Calculated properties

Compound; Case; Theory; Remark; Result
[Hf(C3H4O3)(H2O)6]2+ in water; "dodecahedral, singlet, ligand bound by 1 alcohol O and 1 carboxyl O; ligand, in any protonation state: L-lactate"; ωB97M-V/SMD//B3LYP-D4 with no outer waters; -; "net atomic charge of hafnium from intrinsic atomic orbitals 1.78 e; intrinsic atomic orbital charge on the L-lactate ligand -1.07 e; IAO charge per coordinated H2O (avg.) 0.22 e; most positive IAO partial charge among the hydrogen atoms 0.449 e"
thermal ALD of CuAl on Al/Cu-terminated η2-CuAl(001) (axes b < c < a) from Cu(P(CH3)3)(acac), then Al(CH3)2Cl, then H2; doses: 10 Pa for 2 s then 100 Pa for 10 s then 100 Pa for 10 s, with 5 s purges, acac: acetylacetonate; a mean-field microkinetic model on optB88-vdW//rev-vdW-DF2 (worse than guessing on published processes); "this model missed its lab check; growth from the precursor alone may be false; the model has no sink for the precursor's carbon, so any that stays limits growth; saturation is unsure, as dense layers rebuild the surface; no growth of CuAl, with solid Al2O3 favoured; that may be false, as this functional puts deposition too far uphill"; "net Al loading per cycle at T = 400 °C 0.00 atoms/nm²; net Cu loading per cycle at T = 400 °C 0.00 atoms/nm²"
ferroelectric Pca2_1 Hf0.5Zr0.5O2(001) film sandwiched between O-terminated IrO2(100) electrodes under short-circuit conditions; 8 cation planes thick, ordered alloy, rutile IrO2 strained to fit the film, abrupt single-domain model, polarization counted from cubic fluorite, with 1/2 O added for each outermost cation at its top interface, polarized toward the top interface, reached by spontaneous reversal from the opposite polarity; r²SCAN+rVV10; "not checked against measurements; the reference film became distorted at an interface; includes any change in the interface's reconstruction"; energy change from the stoichiometric interface (relative to O2 at 0 K, uncorrected, with the stoichiometric capacitor polarized the opposite way) -0.27 eV per O added
Ta substituting for Ti in amorphous Ti35Al15N50; site-averaged; RPBE on r²SCAN geometries; "not checked against measurements; a learned potential made the glass; other atoms move most in some hops; some hops don't start from their lowest state; sites were chosen for an easy hop of the host's atom"; "vacancy-mediated migration barrier into an adjacent Ti vacancy 0.56 eV; ΔEa vs Ti self-diffusion, vacancy hop (barrier difference − binding) 0.01 eV"
hydrogen in-diffusion at Ru(10-11); H coverage 15.1 nm⁻² (10 atoms/cell), the most weakly held adatom going from its lowest-energy surface site to its lowest-energy site at depth ≤2.15 Å, the rest remaining adsorbed, no tunneling; RPBE + harmonic transition-state theory on rescaled rev-vdW-DF2 geometries and vibrations; "not checked against measurements; the saddle leads to a state with another adatom moved"; "decadic logarithm of the 200 °C rate coefficient in s⁻¹ -0.7; decadic logarithm of the 300 °C rate coefficient in s⁻¹ 1.7; decadic logarithm of the 400 °C rate coefficient in s⁻¹ 3.3"
bare amorphous InGaZnO4; "C atom (bonded to 3 H and Si; C-Si 1.85 Å) of intact adsorbed SiMe3(NHSiMe3), coverage 0.86 per nm²"; HSE06 ΔSCF on r²SCAN+rVV10 geometries; "not checked against measurements; one small patch, and a learned potential made the glass; a bond of the surface opens"; core-level C 1s binding-energy shift (relative to C bonded to 3 H and Si in gaseous SiMe3(NHSiMe3)) -0.25 eV
NH3* + Br* → NH2* + HBr* on ScSi(010) (axes c < a < b) with mixed Sc/Si termination; -; harmonic transition-state theory on r²SCAN+rVV10//rev-vdW-DF2; the same calculation in rev-vdW-DF2 missed its lab check on barriers; log10(k_rev/s⁻¹) at 300 °C, per site at unit coverages 7.2
SiCl4 adsorbed on Co/Si-terminated CoSi(100) precovered with 0.6 iPr-dad per nm²; 1.56 nm² cell, iPr-dad: 1,4-diisopropyl-1,4-diazabutadiene; r²SCAN+rVV10//rev-vdW-DF2; "the same calculation in rev-vdW-DF2 missed its lab check on clean surfaces; the slab's lower magnetic state isn't used"; chemisorption or physisorption energy (negative if bound) -0.79 eV
isolated Zn adatom on F-covered Si(111) (F bound 1:1 to the top-layer Si atoms); -; rev-vdW-DF2; "the same calculation in r2SCAN+rVV10 missed its lab check on metal adatoms; an idealized termination"; adatom adsorption energy E_ads (gas-phase atom as zero, negative if bound) -0.099 eV
boundary diffusion of Cl along the commensurate (coincidence) Cu(111)/3C-SiC(111) interface, Si termination; coincidence-site match of 13:9 surface cells, θ = 13.9°, SiC strain -1.4%, -1.4%; r2SCAN meta-GGA; "this method missed its lab check; an idealized interface"; "migration energy of the Cl–vacancy pair on Cu sites along [-101] 2.50 eV; migration energy of the Cl–vacancy pair on Cu sites along [1-21] 2.50 eV; Cl interstitial(cy) migration barrier along [-101] 1.33 eV; Cl interstitial(cy) migration barrier along [1-21] 1.33 eV"
Al(EtCp)Cl2 adsorbed on Al/Ru-terminated RuAl(110); -; optB88-vdW//rev-vdW-DF2; "the same calculation in rev-vdW-DF2 missed its lab check; an adsorbate's ring lies on the surface, and has nearly left its metal"; "chemisorption or physisorption energy (negative if bound) -3.31 eV; reaction energy to form it from solid aluminum and gaseous CH4, HCl and H2 1.17 eV"
glassy Na2Si2O5; reaction Na-O + H2 → Na-H + H-O of one molecule with one Na-O bond, one representative site: d(Na–O) = 2.23 Å, attacked Na neighbors 5 O, leaving O neighbors 1 Si + 3 Na, ∠Na–O–X = 97°, 97°, 134° from this bond; r²SCAN+rVV10; "a learned potential made the glass; other bonds change too; the attacked bond doesn't fully break"; "zero-point energy correction to the transition-state energy relative to the free gas and the empty glass 0.14 eV; zero-point vibrational energy correction to the reaction energy (isolated molecule and bare glass as reactants) 0.16 eV"